DFT results

Ce1 Cu9 Mg2 (space group No. 194), -3% biaxial strain in the (11-20) plane, other dimensions held by DFT (r2SCAN) → DOS near EF (about ±0.4 eV) 0.703 states/eV per atom
Cs1 Mo2 N6 (space group No. 227), at 7.5 GPa by DFT-PBEsol → DOS near EF (about ±0.4 eV) 0.928 states/eV per atom
Co7 Mo3 Nb2 Ta1 (space group No. 160) by DFT-PBE → DOS near EF (about ±0.4 eV) 1.252 states/eV per atom, spin polarisation near the Fermi level -1.48 %, largest local spin magnetic moment μ_spin 0.369 μ_B
Cu6STe5 (space group Pmm2), +1.5% biaxial strain in the (001) plane, other dimensions held by DFT (LDA) → DOS near EF (about ±0.4 eV) 0.506 states/eV per atom
Co2Pd3Si10 (space group I4/mmm), on the lattice of Co2Ni3Si10 by DFT (r2SCAN) → DOS near EF (about ±0.4 eV) 0.137 states/eV per atom
MoCr3O8 (space group Cmmm) by DFT (r2SCAN) → DOS near EF (about ±0.4 eV) 0.247 states/eV per atom, spin polarisation near the Fermi level 92.39 %, largest local spin magnetic moment μ_spin 2.630 μ_B
HfTi3Si8 (space group Imm2) by LDA (VWN) → DOS near EF (about ±0.4 eV) 0.293 states/eV per atom
Mo1 S2 Se2 Ta1 (space group No. 156), -1.5% biaxial strain in the (0001) plane by optB88-vdW → DOS near EF (about ±0.4 eV) 0.366 states/eV per atom
Ag2 As1 Cl1 Tl2 (space group No. 31), +1% uniaxial strain along [001] by RPBE → DOS near EF (about ±0.4 eV) 0.122 states/eV per atom
Hf1 Ni3 Pt1 Si1 (space group No. 156) by DFT-PBEsol → DOS near EF (about ±0.4 eV) 0.663 states/eV per atom
ordered NbW0.5Mo0.5S4 (space group No. 8) by PBE+D3(BJ) (remark: doubtful) → DOS near EF (about ±0.4 eV) 0.438 states/eV per atom
F5 Mn3 O1 (space group No. 2) by DFT-PBE (remark: not the ground state) → DOS near EF (about ±0.4 eV) 0.176 states/eV per atom, spin polarisation near the Fermi level 99.98 %, largest local spin magnetic moment μ_spin 4.567 μ_B
Cd2Re2O7 (space group Fd-3m) by WC → DOS near EF (about ±0.4 eV) 0.588 states/eV per atom, spin polarisation near the Fermi level -4.10 %, largest local spin magnetic moment μ_spin 0.257 μ_B
Al1 La1 Nb1 O6 Pb1 (space group No. 119) by DFT (r2SCAN) (remark: doubtful) → DOS near EF (about ±0.4 eV) 0.390 states/eV per atom
Ba1 S3 Sn2 (space group No. 63) by DFT-PBE → DOS near EF (about ±0.4 eV) 0.319 states/eV per atom
TaNbCo4 (space group R-3m), spins ferromagnetic by BLYP → DOS near EF (about ±0.4 eV) 1.470 states/eV per atom, largest local spin magnetic moment μ_spin 0.000 μ_B